Compound; Space group; System; Method; Remark; Result
Ruddlesden–Popper TiLaKO4; -; (001)-plane biaxial strain: -2%; GGA-PBEsol; -; "energy relative to the unstrained cell 6.310 meV/atom; mean in-plane stress, positive in tension -3.518 GPa"
IrFe; R-3m; (0001)-plane biaxial strain: +3%; PET-OMat-S (machine-learned potential); -; "energy relative to the unstrained cell 6.022 meV/atom; mean in-plane stress, positive in tension 6.362 GPa"
GaMn3N; P4/mmm; (001)-plane biaxial strain: -1.5%; MACE-MPA-0 (machine-learned potential); not the ground state; "energy relative to the unstrained cell 4.326 meV/atom; mean in-plane stress, positive in tension -4.569 GPa"
ε-InSe; -; under biaxial strain of -2.4% in the (0001) plane, other dimensions fixed; PBE+D3(BJ); -; "energy relative to the unstrained cell 9.549 meV/atom; mean in-plane stress, positive in tension -2.271 GPa"
AlGaInSb3; P3m1; +1.2% axial strain in the [11-20] direction; MACE-MPA-0 (machine-learned potential); -; "energy relative to the unstrained cell 0.830 meV/atom; uniaxial stress, positive in tension 0.692 GPa"
ordered ZnS0.5Te0.5; P-4m2; (001)-plane biaxial strain: -2%; GGA-PBE; -; "energy relative to the unstrained cell 4.798 meV/atom; mean in-plane stress, positive in tension -1.566 GPa"
ordered W0.5Mo0.5O3; P21; +2% axial strain in the [100] direction; GGA-PBEsol; -; "energy relative to the unstrained cell 1.659 meV/atom; uniaxial stress, positive in tension 2.072 GPa"
TaNbN2; Imm2; -3% biaxial strain in the (001) plane; DFT-LDA; -; "energy relative to the unstrained cell 56.53 meV/atom; mean in-plane stress, positive in tension -30.22 GPa"
SnHfSi2O8; I-4m2; (001)-plane biaxial strain: -2.4%; GGA-PBE; -; "energy relative to the unstrained cell 14.74 meV/atom; mean in-plane stress, positive in tension -9.035 GPa"
ScYN2; P4/mmm; -4.5% axial strain in the [100] direction; GGA-PBE; -; "energy relative to the unstrained cell 28.92 meV/atom; uniaxial stress, positive in tension -15.86 GPa"
SnSi2O6; C2; (001)-plane biaxial strain: -1.6%; GGA-PBE; -; "energy relative to the unstrained cell 1.731 meV/atom; mean in-plane stress, positive in tension -1.004 GPa"
Sr2ZrSnO6; I4/m; +2.25% biaxial strain in the (001) plane, other dimensions held; rigid-ion Morse (force field); -; "energy relative to the unstrained cell 14.15 meV/atom; mean in-plane stress, positive in tension 6.924 GPa"
W2TeO9; Cmmm; +3% shear strain between [001] and [010]; PET-OMAD-S (machine-learned potential); -; "energy relative to the unstrained cell 2.342 meV/atom; shear stress 1.615 GPa"
Sb2Te3; -; two-dimensional crystal, biaxially strained in plane by -1%; DFT-LDA; -; "energy relative to the unstrained cell 1.695 meV/atom; mean in-plane stress, positive in tension -0.858 N/m"
10H-ZnS; -; [11-20] axis strained by +3%, remaining dimensions unchanged; PET-OMat-S (machine-learned potential); -; "energy relative to the unstrained cell 6.525 meV/atom; uniaxial stress, positive in tension 3.320 GPa"
HfTaAl3C4; P-6m2; -0.8% uniaxial strain along [1-100]; SevenNet-l3i5 (machine-learned potential); -; "energy relative to the unstrained cell 0.609 meV/atom; uniaxial stress, positive in tension -2.116 GPa"
TiO2(B); C2/m; (010)-plane biaxial strain: -1.2%; GFN1-xTB (tight binding); -; "energy relative to the unstrained cell 2.227 meV/atom; mean in-plane stress, positive in tension -2.912 GPa"
Al4ZnMgO8; F-43m; -1% axial strain in the [001] direction; GGA-PBE; -; "energy relative to the unstrained cell 0.534 meV/atom; uniaxial stress, positive in tension -1.614 GPa"
ordered Cd0.5Zn0.5Se; P3m1; +0.5% axial strain in the [0001] direction; Stillinger-Weber (force field); -; "energy relative to the unstrained cell 0.154 meV/atom; uniaxial stress, positive in tension 0.401 GPa"
PbBr2; Cmce; (001)-plane biaxial strain: +1%; r2SCAN+rVV10; -; "energy relative to the unstrained cell 0.593 meV/atom; mean in-plane stress, positive in tension 0.283 GPa"
CrNbTa2N4; P3m1; under biaxial strain of -2.25% in the (11-20) plane, other dimensions fixed; SevenNet-0 (machine-learned potential); -; "energy relative to the unstrained cell 19.87 meV/atom; mean in-plane stress, positive in tension -12.63 GPa"
MoRe2O9; P4/mmm; (110)-plane biaxial strain: +3%; PET-OMat-S (machine-learned potential); -; "energy relative to the unstrained cell 29.45 meV/atom; mean in-plane stress, positive in tension 10.91 GPa"
Nb2Pd3Se8; Pbam; (001)-plane biaxial strain: -1%; PET-MAD-S 1.6 (machine-learned potential); -; "energy relative to the unstrained cell 0.581 meV/atom; mean in-plane stress, positive in tension -0.400 GPa"
SrNaP; P-62m; (0001)-plane biaxial strain: +0.5%; GGA-PBE; -; "energy relative to the unstrained cell 0.222 meV/atom; mean in-plane stress, positive in tension 0.401 GPa"